{"formula": "α-quartz SiO2", "sg": "P3221", "case": "B on Si's site next to interstitial F", "xc": "HSE06", "remark": "B_Si–F_i(-2) is lower with its parts further apart; B_Si–F_i can rearrange into a lower defect; F_i can rearrange into a lower defect", "binding energy of the complex for EF at the CBM (energy cost of separating the pair) [eV]": -1.48}
{"formula": "baddeleyite-type hafnium dioxide", "case": "Si_Hf-Ti_Hf associate", "xc": "PBE0", "remark": "the host may rearrange around Si_Hf–Ti_Hf(+2)", "binding energy of the complex for Si_Hf^• + Ti_Hf^• -> (Si_Hf–Ti_Hf)^•• (energy cost of separating the pair) [eV]": 0.42}
{"formula": "HfZrO4", "sg": "Pc", "case": "Si on Hf's site next to Ta on Hf's site, an ordered alloy", "xc": "HSE06", "remark": "some electrons of Si_Hf–Ta_Hf(-4) may be the host's own; Si_Hf–Ta_Hf(-4) may not be converged; some electrons of Si_Hf(-2) may be the host's own", "binding energy of the complex for Si_Hf′′ + Ta_Hf′′ -> (Si_Hf–Ta_Hf)′′′′ (energy cost of separating the pair) [eV]": -0.16}
{"formula": "monoclinic zirconium oxide", "case": "H_i-H_i associate", "xc": "HSE06", "binding energy of the complex for H_i^• + H_i^• -> (H_i–H_i)^•• (energy cost of separating the pair) [eV]": -0.12, "binding energy of the complex for H_i′ + H_i^• -> (H_i–H_i)^× (energy cost of separating the pair) [eV]": 0.87, "binding energy of the complex for H_i′ + H_i′ -> (H_i–H_i)′′ (energy cost of separating the pair) [eV]": -0.08}
{"formula": "monoclinic InGaZnO4 (IGZO)", "sg": "P2/m", "case": "Ga_Zn-H_i associate, atomically ordered alloy", "xc": "r2SCAN", "binding energy of the complex for Ga_Zn^• + H_i^• -> (Ga_Zn–H_i)^•• (energy cost of separating the pair) [eV]": -0.53}
{"formula": "cubic yttrium(III) oxide", "case": "Hf_Y-N_O associate", "xc": "r2SCAN", "binding energy of the complex for Hf_Y^• + N_O^•• -> (Hf_Y–N_O)^••• (energy cost of separating the pair) [eV]": -0.37, "binding energy of the complex for Hf_Y^• + N_O^× -> (Hf_Y–N_O)^• (energy cost of separating the pair) [eV]": 0.33, "binding energy of the complex for Hf_Y^• + N_O′ -> (Hf_Y–N_O)^× (energy cost of separating the pair) [eV]": 0.70, "binding energy of the complex for Hf_Y^× + N_O′ -> (Hf_Y–N_O)′ (energy cost of separating the pair) [eV]": 0.45}
{"formula": "beta-gallia", "sg": "C2/m", "case": "C_O-Mg_Ga associate", "xc": "r2SCAN", "remark": "the host may rearrange around C_O–Mg_Ga(+3)", "binding energy of the complex for C_O^•••• + Mg_Ga′ -> (C_O–Mg_Ga)^••• (energy cost of separating the pair) [eV]": 1.14}
{"formula": "zinc-blende Si0.5Ge0.5", "case": "Vac_Ge-H_i associate, atomically ordered alloy", "xc": "HSE06", "remark": "v_Ge–H_i(-2) can rearrange into a lower defect; v_Ge(-3) can rearrange into a lower defect", "binding energy of the complex for EF at the CBM (energy cost of separating the pair) [eV]": 1.52}
{"formula": "zinc-blende gallium(III) arsenide", "case": "Si_As-Si_As associate", "xc": "HSE06", "binding energy of the complex for Si_As′ + Si_As′ + 2 h⁺ -> (Si_As–Si_As)^× (energy cost of separating the pair) [eV]": 0.16, "binding energy of the complex for Si_As′ + Si_As′ + h⁺ -> (Si_As–Si_As)′ (energy cost of separating the pair) [eV]": 0.05, "binding energy of the complex for Si_As′ + Si_As′ -> (Si_As–Si_As)′′ (energy cost of separating the pair) [eV]": -0.28}
{"formula": "beta-Si3N4", "sg": "P63/m", "case": "Ge on Si's site next to interstitial H", "xc": "PBE0", "remark": "some electrons of Ge_Si–H_i(-3) may be the host's own", "binding energy of the complex for Ge_Si′′ + H_i′ -> (Ge_Si–H_i)′′′ (energy cost of separating the pair) [eV]": -0.85}
{"formula": "4H-silicon carbide", "case": "Ge_Si-Vac_Si associate", "xc": "HSE06", "remark": "Ge_Si–v_Si can rearrange into a lower defect; v_Si can rearrange into a lower defect", "binding energy of the complex for EF at midgap (energy cost of separating the pair) [eV]": -0.05}
{"formula": "α-gallium(III) nitride", "case": "B_Ga-Li_Ga associate", "xc": "r2SCAN", "remark": "the host may rearrange around B_Ga–Li_Ga(+1)", "binding energy of the complex for B_Ga^× + Li_Ga^• -> (B_Ga–Li_Ga)^• (energy cost of separating the pair) [eV]": 0.35}
{"formula": "diamond (carbon)", "case": "Mg_C-Mg_C associate", "xc": "r2SCAN", "remark": "Mg_C–Mg_C(+2) is lower with its parts further apart; Mg_C–Mg_C(+2) may not be converged; a lower state of Mg_C–Mg_C(+2) may be missing", "binding energy of the complex for Mg_C^• + Mg_C^• -> (Mg_C–Mg_C)^•• (energy cost of separating the pair) [eV]": 2.97}
{"formula": "α-aluminium oxide", "case": "F_O-Ge_Al associate", "xc": "PBE0", "remark": "some electrons of F_O–Ge_Al(-4) may be the host's own; some electrons of Ge_Al(-3) may be the host's own", "binding energy of the complex for F_O′ + Ge_Al′′′ -> (F_O–Ge_Al)′′′′ (energy cost of separating the pair) [eV]": 2.51}